According to r2SCAN+U and HSE06, Zn3FeInO6 in R3m has a clamped-ion dielectric permittivity ε(∞) of 4.10, a lattice contribution to the static dielectric constant of 6.52, a RI of 2.02, a birefringence δ of 0.001, a sub-bandgap reflectance of 0.115 and an electronic polarisability of 15.9 Å³ per formula unit.
At the r2SCAN+U and HSE06 level, mullite-type BiMn2O5 shows a clamped-ion dielectric permittivity ε(∞) of 6.48, a lattice contribution to the static dielectric constant of 19.0, a RI of 2.55, a birefringence δ of 0.287, a sub-bandgap reflectance of 0.190 and an electronic polarisability of 14.4 Å³ per formula unit.
At the HSE06 level, Ca3MgSi2O8 in P21/c shows a clamped-ion dielectric permittivity ε(∞) of 2.94, a RI of 1.71, a birefringence δ of 0.022, a sub-bandgap reflectance of 0.069 and an electronic polarisability of 15.4 Å³ per formula unit. In experiments on it, the refractive index is 1.711 (merwinite, at 589 nm) and the size of the birefringence is 0.016 (merwinite).
At the r2SCAN level, YTa3N6 in P21/m (remark: has imaginary modes) shows a clamped-ion dielectric permittivity ε(∞) of 11.4, a RI of 3.37, a birefringence δ of 0.310, a sub-bandgap reflectance of 0.294, an electronic polarisability of 21.0 Å³ per formula unit and a frequency of the highest polar LO mode of 789 1/cm.
At the HSE06 level, monoclinic Rb2Ba3Cu2Sb2S10 in C2/m shows a clamped-ion dielectric permittivity ε(∞) of 5.25, a RI of 2.29, a birefringence δ of 0.281, a sub-bandgap reflectance of 0.154 and an electronic polarisability of 67.9 Å³ per formula unit.
At the HSE06 level, NiSn(PO4)2 in P21/m shows a clamped-ion dielectric permittivity ε(∞) of 2.99, a RI of 1.73, a birefringence δ of 0.033, a sub-bandgap reflectance of 0.071 and an electronic polarisability of 13.2 Å³ per formula unit.
According to HSE06, triclinic Ba(PF6)F in P-1 has a clamped-ion dielectric permittivity ε(∞) of 2.06, a RI of 1.44, a birefringence δ of 0.034, a sub-bandgap reflectance of 0.032 and an electronic polarisability of 7.55 Å³ per formula unit.
According to HSE06, tetragonal spinel Cu2GeO4 has a clamped-ion dielectric permittivity ε(∞) of 4.09, a RI of 2.02, a birefringence δ of 0.215, a sub-bandgap reflectance of 0.114 and an electronic polarisability of 9.17 Å³ per formula unit.